Computed values

compound  space group  case  functional  remark  result
Bi2Te3-type In2Te3  #166  Al dopant on an In site, substituted fraction x = 1/14  rVV10  -  length of lattice vector a 4.367 Å; c-axis lattice parameter 29.01 Å; mean dopant-site bond length (CN = 6) 2.909 Å; lattice volume change on a per-atom basis -0.808 %
CuCrS2(11-20)  #160  3.5 Å thick layer  AM05  doubtful: it includes the strain energy of another functional's geometry  surface energy σ 0.56 J/m^2
KNa2VO4(100)  #121  14.3 Å thick layer  PBEsol  -  VBM depth below vacuum 6.14 eV
MoCu4(110)  #139  3.6 Å thick layer  r2SCAN  -  average distance from each atom to its closest neighbor 2.428 Å; slab thickness between the outermost nuclei 1.735 Å; minimum nearest-neighbour distance 2.406 Å